1. amorphous Ga2O3, O atom (bonded to 3 Ga; 3.86 Å from the defect) at an O vacancy holding one H (charge +1; as H on metal; the missing O was bonded to 3 Ga; nearest metals Ga at 1.9 Å, Ga at 2.0 Å, Ga at 2.4 Å, Ga at 2.8 Å and Ga at 3.6 Å): LAK on r2SCAN geometries (remark: such values missed their lab check; a learned potential made the glass) nuclear quadrupole coupling constant C_Q of ¹⁷O 5.66 MHz
2. reaction Mo(N(CH3)2)4* + O* → Mo(CH3NCH2)(N(CH3)2)3* + OH* on Mo(321) precovered with 10.8 O per nm², lateral cell area: 1.67 nm²: rev-vdW-DF2 (remark: the layer rearranges into a higher form than its reference, and a lower one may exist) C-H bond length in the transition state (breaking bond) 1.59 Å, H-O bond length in the transition state (forming bond) 1.13 Å, magnitude of the imaginary frequency at the transition state in the rigid-slab approximation 848 1/cm, transition-state net Bader charge of the adsorbate -0.83 e, zero-point energy contribution to the forward activation barrier -0.17 eV
3. amorphous oxide of Ga and Zn in the atomic ratio 2:1, Ga atom (bonded to 5 O; to 4 O without the defect; 2.52 Å from the defect) at interstitial H (charge -1; as a hydroxyl; nearest metals Ga at 2.3 Å, Zn at 2.4 Å, Ga at 2.5 Å, Ga at 2.5 Å and Zn at 2.7 Å): DFT (r2SCAN) (remark: not checked against measurements; a learned potential made the glass; metals trap two of the electrons; includes a lasting rearrangement of the glass; without the cell's charged background, about 0.2 eV higher per unit of positive charge; with the core hole its sign may differ) initial-state Ga 1s core-level binding energy shift relative to the Ga average in the defect-free film -0.20 eV, initial-state gallium 1s core-electron binding energy minus that of the same atom without the defect 0.12 eV
4. Ir(CH2CHCHCH2)Cp adsorbed on Ir(111) precovered with 1.9 (Cp) per nm², 1.61 nm² cell: optB88-vdW//rev-vdW-DF2 (remark: the same calculation in rev-vdW-DF2 missed its lab check on clean surfaces; the layer has a lower arrangement that the search missed; it binds differently on the clean surface) E_ads − E_ads(clean surface), positive if weaker -0.04 eV
5. amorphous oxide of In and Zn in the atomic ratio 1:3, O atom (bonded to 1 In and 2 Zn; to 1 In and 3 Zn without the defect; 2.00 Å from the defect) at interstitial H (charge +1; as a hydroxyl; nearest metals Zn at 2.3 Å, Zn at 2.4 Å, Zn at 2.5 Å, Zn at 2.8 Å and In at 3.3 Å): DFT (r2SCAN) (remark: such values missed their lab check; a learned potential made the glass; includes a lasting rearrangement of the glass) nuclear quadrupole coupling constant C_Q of ¹⁷O 3.87 MHz, η (EFG) 0.53
6. gaseous CoF(iPr-amd), name: (N,N'-diisopropylacetamidinato)fluorocobalt: ωB97M-V//ωB97X-D3(BJ) (remark: not checked against measurements; a ground state's spin is unsure) IE_ad 7.62 eV
7. reaction Ru(chd)(CO)3* → Ru(cyclo[CH2CHCHCHCHCH])(CO)3* + H* on Al-terminated RuAl(100) precovered with 4.3 C2H5 per nm², 1.61 nm² cell, chd: 1,3-cyclohexadiene: harmonic transition-state theory on optB88-vdW//rev-vdW-DF2 (remark: the same calculation in rev-vdW-DF2 missed its lab check on clean surfaces' barriers; the barrier may be too high, as the path starts above the reactants' lowest state; no saddle was found on the path; may be too fast, as any rise to the separated fragments isn't counted) log10 k_fwd (s⁻¹) at 200 °C -8.2, log10 k_fwd (s⁻¹) at 300 °C -4.6, log10 k_fwd (s⁻¹) at 400 °C -2.1, log10(sr) at 300 °C, with sr the reactive sticking coefficient without blocking by the layer -15.3
8. rutile SnO2 in P42/mnm, Nb on Sn's site next to Zn on Sn's site, charge 0, spin 1/2, about Cs symmetry, nucleus: Nb with 6 O at 1.84 to 2.10 Å, part of the defect, 4.91 Å from the atom with the most spin: hybrid DFT (HSE06) local spin population from Voronoi analysis 0.000 electrons
9. reaction Ru(acac)2(CO)2(g) + 2 BH3(g) → Ru(s) + 2 BH2OC(CH3)(CHC(CH3)(O))(g) + 1/3 CHCCHCO(g) + 2/3 HCHO(g) + 1/2 O2(g), acac: acetylacetonate: ωB97M(2) with measured sublimation enthalpies (remark: the same calculation in ωB97M-V missed its lab check) ΔH_rxn(298 K) 0.14 eV
10. m-hafnia, V_O-Sc_Hf associate, O sublattice position coordinated by 3 Hf atoms, mean separation 2.08 Å, total spin magnetization 1 μB (charge state +2), 0 μB (charge state +1): HISS (remark: the host also self-traps holes; from an extrapolated curve; such barriers missed their lab check, and real ones can be far lower) classical h⁺ capture barrier (CCD curve crossing, q_initial = +1) 0.09 eV, Marcus barrier for hole capture in charge state +1 0.10 eV
11. zinc-blende ZnS in F-43m, Bi on S's site: r2SCAN with HSE06 band edges (remark: such peaks were too low in GaN; this method missed its lab check on levels) emission peak energy for radiative hole capture in charge state -1 1.51 eV
12. amorphous mixed oxide of indium, gallium and zinc in the atomic proportions 4:1:1, nearest metal to an H on metal at interstitial H (charge -1): r2SCAN ΔSCF (remark: not checked against measurements; a learned potential made the glass; some sites include a lasting rearrangement of the glass; most sites probably have a lower form) Zn 2p XPS BE shift variability between sites where the probed atom is Zn (1 SD, n = 10) 0.19 eV